Calculated properties

Task: estimate the HSE06+D3 result for WSe₂ (tungsten diselenide) (P6̄m2, no. 187).
Answer: calculated Eg (direct) 2.13 eV, calculated E_gap with SO coupling 1.07 eV, mass density 9.98 g cm⁻³ and energy above the lowest-energy combination of other phases -634 meV atom⁻¹
Experiment gives WSe2 (2H, P63/mmc) a smallest direct gap of 1.71 eV (77 K, A exciton transition energy, exciton binding not added). Experiment gives WSe2 (P63/mmc) a band gap of 1.2 eV (indirect). Experiment gives WSe2 (hexagonal, P63/mmc) a density of 9.2 g/cm³ (298 K).

Task: estimate the HSE06 result for SnSiO4 (Cmcm).
Answer: calculated Eg (direct) 3.93 eV